Calculated properties

Within r²SCAN+rVV10, Ti2FeSi2 (space group C2/m) is found to have a net magnetization of 0.00 Bohr magnetons per atom.

Within r²SCAN+rVV10, tetragonal La<sub>2</sub>ZnSnBi<sub>3</sub> intermetallic (space group P-4m2) is found to have a net magnetization of 0.00 Bohr magnetons per atom.